rev-vdW-DF2 run on Cu(111) (clean surface), ordered monolayer of the phosphonic acid C4H11O3P (R-PO(OH)2 → RPO3* + H2, R = butyl), 1-molecule cell, 3.64 molecules/nm² (remark: this kind of calculation missed its lab check) finished: monolayer thickness (from the uncoated surface's top atom to the molecules', not counting H) = 5.9 Å
rev-vdW-DF2 run on Ru(0001) (clean surface), ordered monolayer of the thiol C10H5F17S (R-SH → RS* + ½ H2, R = 1H,1H,2H,2H-perfluorodecyl), 1-molecule cell, 2.65 molecules/nm² (remark: this kind of calculation missed its lab check) finished: monolayer thickness (from the uncoated surface's top atom to the molecules', not counting H) = 11.8 Å
rev-vdW-DF2 run on hydroxylated α-quartz SiO2(0001) (9.7 geminal silanols/nm²), ordered monolayer of the aminosilane C14H16F17NSi (O-H* + R-SiMe2(NMe2) → O-SiMe2R* + HNMe2, R = 1H,1H,2H,2H-perfluorodecyl), 2-molecule cell, 1.95 molecules/nm² (remark: this kind of calculation missed its lab check) finished: monolayer thickness (from the uncoated surface's top atom to the molecules', not counting H) = 10.5 Å
rev-vdW-DF2 run on pristine (101) face of TiO2 in the anatase structure, ordered monolayer of the amine C4H11N (R-NH2 → RNH2*, R = butyl), 1-molecule cell, 2.58 molecules/nm² (remark: this kind of calculation missed its lab check) finished: monolayer thickness (from the uncoated surface's top atom to the molecules', not counting H) = 3.3 Å
rev-vdW-DF2 run on W(110) (clean surface), ordered monolayer of the amine C18H39N (R-NH2 → RNH2*, R = octadecyl), 2-molecule cell, 4.04 molecules/nm² (remark: this kind of calculation missed its lab check) finished: monolayer thickness (from the uncoated surface's top atom to the molecules', not counting H) = 17.9 Å
rev-vdW-DF2 run on hydrogen-terminated silicon (100) 2×1 surface with one hydrogen atom on every dimer atom, ordered monolayer of the alkene C14H25F3 (Si-H* + R-CH=CH2 → Si-CH2CH2R*, R = 12,12,12-trifluorododecyl), 2-molecule cell, 3.38 molecules/nm² (remark: this kind of calculation missed its lab check) finished: monolayer thickness (from the uncoated surface's top atom to the molecules', not counting H) = 13.3 Å
rev-vdW-DF2 run on bare Ir(111), ordered monolayer of the thiol C18H38S (R-SH → RS* + ½ H2, R = octadecyl), 5.24 molecules per nm², 1 per cell (remark: this kind of calculation missed its lab check) finished: monolayer thickness (from the uncoated surface's top atom to the molecules', not counting H) = 24.5 Å
rev-vdW-DF2 run on clean monoclinic HfO2(001), ordered monolayer of the thiol C11H24OS (R-SH → RS* + H*, R = 11-hydroxyundecyl, H* on a surface anion), 1-molecule cell, 3.79 molecules/nm² (remark: this kind of calculation missed its lab check) finished: monolayer thickness (from the uncoated surface's top atom to the molecules', not counting H) = 11.1 Å
rev-vdW-DF2 run on clean α-Al2O3(0001) surface, ordered monolayer of the sulfonic acid C18H38O3S (R-SO3H → RSO3* + H*, R = octadecyl, H* on a surface anion), 1-molecule cell, 2.56 molecules/nm² (remark: this kind of calculation missed its lab check) finished: monolayer thickness (from the uncoated surface's top atom to the molecules', not counting H) = 13.7 Å
rev-vdW-DF2 run on bare Mo(110), ordered monolayer of the thiol C12H23F3S (R-SH → RS* + ½ H2, R = 12,12,12-trifluorododecyl), 4.09 molecules per nm², 2 per cell (remark: this kind of calculation missed its lab check) finished: monolayer thickness (from the uncoated surface's top atom to the molecules', not counting H) = 14.7 Å
rev-vdW-DF2 run on clean monoclinic ZrO2(-111), ordered monolayer of the sulfonic acid C12H26O3S (R-SO3H → RSO3* + H*, R = dodecyl, H* on a surface anion), 2-molecule cell, 4.51 molecules/nm² (remark: this kind of calculation missed its lab check) finished: monolayer thickness (from the uncoated surface's top atom to the molecules', not counting H) = 14.3 Å